compound & case & functional & remark & harmonic wavenumber [cm-1] \\
\hline
α-cristobalite SiO2(101) slab bearing 4.9 single silanols (≡Si-OH) per square nanometer of surface & band of the torsion of OH bonded to Si (mixed with the wag of NH2 bonded to N and Ru; one mode per cell) at the reacting site after the step O-Ru(EtCp)* + N2H4 → O-Ru(NHNH2)* + EtCpH (earlier: Ru(EtCp)(dmpd) binds at O-H and loses dmpd as Hdmpd; dmpd = 2,4-dimethylpentadienyl), cell area 1.6 nm² & r²SCAN+rVV10 & such values missed their lab check in r2SCAN+rVV10; the product may have lower forms & 960 \\